With r²SCAN+rVV10//rev-vdW-DF2, we obtain for the dissociation of adsorbed SiN into adsorbed N and Si on Ru(10-15) (remark: the same calculation in rev-vdW-DF2 missed its lab check) a forward activation barrier from the adsorbed reactant of 0.88 eV.

Calculations on SiHN(CH3)2* → N(CH3)2* + SiH* on hex. MoSi2(10-11) (Si-term.) with RPBE//rev-vdW-DF2 yield a forward activation barrier from the adsorbed reactant of 0.33 eV.

With rev-vdW-DF2, we obtain for the reaction SiCl3CH3* → CH3* + SiCl3* on Mo(110) (remark: this method missed its lab check; the path may rise further; only an estimate, as no saddle converged; further bonds break past the saddle) a forward activation barrier from the adsorbed reactant of 0.12 eV and a TS energy vs. gas-phase reactant of -0.57 eV.

Calculations on the decomposition of surface-bound CHNH to surface-bound CNH and hydrogen adatom on Ir(111) with optB88-vdW//rev-vdW-DF2 (remark: the same calculation in rev-vdW-DF2 missed its lab check) yield a forward activation barrier from the adsorbed reactant of 1.06 eV.